Calculated properties

SbAs₇ [R3] | r2SCAN+rVV10 | atomic volume: 24.7 Å3/atom
NaCd₄Sb₃ [R-3m] | r2SCAN | density: 5.98 g/cm³ | energy above the lowest-energy combination of other phases: -3 meV atom⁻¹ | cohesive energy (E_coh): 1.85 eV/atom | D(E_F): 0.04 per eV per atom
Li₃BeF₅ [P2₁] | r2SCAN | heat of formation: -3.24 eV/atom
CuMg₂O₂Cl₂ [I4/mmm] | r2SCAN linear response, Monte Carlo | Néel temperature from linear-response theory: 285 K